Computed values

monoclinic titanium tantalum carbide (Ti3Ta2C4) (space group C2/m) by r²SCAN => magnetic moment per atom 0.00 μB per atom
ilmenite-type MgMnO3 by r²SCAN => magnetic moment per atom 0.00 μB per atom
triclinic Mn2Al13 intermetallic (space group P-1) by r²SCAN => magnetic moment per atom 0.00 μB per atom
rhombohedral lutetium thorium selenide (LuThSe2) (space group R-3m) by r²SCAN => magnetic moment per atom 0.00 μB per atom
Ca5Ge3 (space group I4/mcm) by r²SCAN => magnetic moment per atom 0.00 μB per atom
hexagonal titanium tin antimonide (Ti4SnSb) (space group P-6m2) by r²SCAN => magnetic moment per atom 0.18 μB per atom
cubic hafnium tungsten nitride (Hf3WN4) (space group Pm-3m) by r²SCAN (remark: the magnetic order is undecided) => magnetic moment per atom 0.04 μB per atom
orthorhombic scandium telluride (Sc3Te) (space group Cmcm) by r²SCAN (remark: the magnetic order is undecided) => magnetic moment per atom 0.24 μB per atom